Calculated properties

We ran HSE06 on NaHF2 (R-3m) and found that its computed E$_{g}$ is 9.22 eV.
We ran HSE06 on Ca3Y3ScSe8 (R-3m) and found that its computed E$_{g}$ is 0.00 eV.
We ran r²SCAN on LaPtSn$_{2}$ (Immm, No. 71) and found that its computed E$_{g}$ is 0.00 eV.
When Mn(VO)$_{2}$(PO$_{4}$)$_{2}$·4H$_{2}$O (I4/m, No. 87) is calculated with HSE06, the computed E$_{g}$ is 3.78 eV.